Calculated properties

the reaction Mo(NH3)F* → Mo(NH3)* + F* on Mo/N-terminated β-Mo2N(001) was studied in RPBE//rev-vdW-DF2, where its forward activation barrier from the adsorbed reactant equals 0.52 eV.
Within HISS, amorphous Ga2O3 containing one interstitial O2 molecule (remark: a learned potential made the glass; not checked against measurements, and a related check on crystals missed) is found to have a standard deviation among sites neighboring voids of the 0/-2 charge-state transition level of 0.25 eV, a standard deviation among sites neighboring voids of the 0/-1 charge-state transition level of 0.42 eV and a standard deviation among sites neighboring voids of the -1/-2 charge-state transition level of 0.37 eV.
Within r2SCAN, wurtzite Al0.67Sc0.33N with 16.7% La on the cation sublattice ((0001)-oriented film at -1% biaxial strain, single Al24Sc16La8N48 special quasirandom structure) (remark: not checked against measurements) is found to have a lattice constant a of 3.389 Å and a unit-cell edge c of 5.233 Å.
Within rev-vdW-DF2, PH3 on the bare nickel (111) surface (not dissociated, surface concentration 1.20E14 cm-2) (remark: at best metastable, as a reacted form is lower in r2SCAN+rVV10) is found to have a shortest bond from adsorbate P to surface Ni of 2.13 Å.